Calculated properties

Ba₂GeTe₄ (space group P2₁/m) / DD-PBE0 / computed band gap 1.36 eV
Si₃C₂Ge (space group I-4m2), under biaxial strain of +1.5% in the (100) plane / DFT-HSE06 / computed band gap 0.00 eV
Pt₅S₃Se₅Te₂ (space group P3m1) / HSEsol / DOS within ~0.4 eV of EF 0.154 states/eV per atom
In₂GaAsP₂ (space group I-4m2) / r2SCAN-L / computed band gap 0.62 eV
CaGeO3 perovskite (space group Pnma), -2.25% biaxial strain in the (100) plane / HISS / computed Eg^dir 5.381 eV
TaZrMoS6 (space group P3m1) / mBEEF (remark: doubtful: it includes the strain energy of another functional's geometry) / ΔHf -1.04 eV per atom
rhombohedral alite (Ca₃SiO₅), under biaxial strain of -2.4% in the (10-10) plane / DFT-PBEsol / ΔE vs. the undeformed cell 9.532 meV atom⁻¹ / mean in-plane normal stress in the tension-positive convention -4.889 GPa
Ba₂BiTaO₆ (space group R-3), under an applied pressure of 20 GPa / DFT-PBEsol (remark: doubtful: two programs disagree under PBEsol) / total (electronic + ionic) dielectric constant 39.4
In₃Ga₄PAs₆ (space group Cm) / HISS / electron band mass 0.07 m_e
MgZrIrIn (space group F-43m), -1.5% biaxial strain in the (001) plane / DFT-HSE06 / volume 17.7 Å³ per atom
MgCd3Te2SSe (space group Pm) / MS1 / hole effective mass (harmonic mean over directions) 0.325 m_e / excess enthalpy over a mechanical mixture of Pm MgCd₃S₃Se and Pm MgCd₃Te₃Se -0.559 meV atom⁻¹
InGa₃As₂Sb₂ (space group R3m) / DFT-HSE06 / volume 27.3 Å³ per atom